First-principles data

Ta5Fe (P4/mmm), (101) surface, 12.1 Å film
functional: mBEEF
vacuum work function: 3.67 eV

SSe3Sn2 (R-3m, #166), 2D sheet, 1-layer-thick film
functional: r2SCAN+rVV10
remark: doubtful: it includes the strain energy of another functional's geometry
heat of formation: -0.42 eV atom⁻¹